Calculated properties

With GGA-PBEsol, we obtain for Ag4SiGeTe6 [Cm] a formation energy referenced to the Cmc21 phases of Ag2SiTe3 and Ag2GeTe3 of -0.174 meV/atom.